DFT results

amorphous In-Ga-Zn oxide (In:Ga:Zn = 4:2:3), In atom (bonded to 5 O and 1 H; to 6 O without the defect; 2.05 Å from the defect) at an O vacancy holding one H (charge +1; as H on metal; the missing O was bonded to 3 In; nearest metals In at 2.0 Å, In at 2.2 Å, In at 2.2 Å, Ga at 3.0 Å and Zn at 3.1 Å) | r2SCAN (remark: not checked against measurements; a learned potential made the glass; without the cell's charged background, about 0.2 eV higher per unit of positive charge; with the core hole its sign may differ) | ΔE$_B$(In 1s, initial state) with respect to the pristine-film In average 0.51 eV | In 1s binding energy shift in the initial-state approximation, relative to the same atom without the defect 0.61 eV
Ni(111): H$_2$O$_2$* → 2 OH* | rev-vdW-DF2 (remark: not checked against measurements) | ΔE$_r$ (each adsorbed species calculated separately) -3.62 eV